P vacancy at an intrinsic stacking fault on the (111) plane of AlP (aluminum monophosphide) (space group F-43m, cubic) (charge +1, relative to its site in the bulk on the polar fault's lower-energy side) was studied in r²SCAN (VASP) (remark: not checked against measurements; uncertain by about 0.005 eV from the potential step across the fault), where its relative energy of the site in a hexagonally stacked layer 0.4 Å from the fault centre towards the anion-terminated face equals 0.024 eV, its site energy ΔE in a hexagonal (h) stacking environment, 2.8 Å from the centre of the planar defect towards the cation-terminated face equals 0.026 eV, its site energy at 3.6 Å from the fault center toward the anion face (cubic stacking) equals 0.051 eV, its site energy at 5.9 Å from the fault center toward the cation face (cubic stacking) equals 0.014 eV and its site energy at 9.9 Å from the fault center toward the anion face (cubic stacking) equals 0.068 eV. the gas-phase reaction Sr(OMe)2 → Sr(OMe) + OMe was studied in CCSD(T)//PBE0-D3(BJ) (remark: not checked against measurements), where its bond dissociation enthalpy at 298 K equals 381.4 kJ mol⁻¹.